Y3Rh8Zn (R3m) was studied in r2SCAN, where its imaginary dielectric function ε_2 (interband only) at 0.5 eV equals 95, its imaginary dielectric function ε_2 (interband only) at 0.75 eV equals 71, its imaginary dielectric function ε_2 (interband only) at 1 eV equals 61, its imaginary dielectric function ε_2 (interband only) at 1.25 eV equals 46, its imaginary dielectric function ε_2 (interband only) at 1.5 eV equals 40 and its imaginary dielectric function ε_2 (interband only) at 2 eV equals 28.
BaPd6Ga12 (R-3m) was studied in r2SCAN, where its imaginary dielectric function ε_2 (interband only) at 0.5 eV equals 95, its imaginary dielectric function ε_2 (interband only) at 0.75 eV equals 65, its imaginary dielectric function ε_2 (interband only) at 1 eV equals 51, its imaginary dielectric function ε_2 (interband only) at 1.25 eV equals 40, its imaginary dielectric function ε_2 (interband only) at 1.5 eV equals 38 and its imaginary dielectric function ε_2 (interband only) at 2 eV equals 25.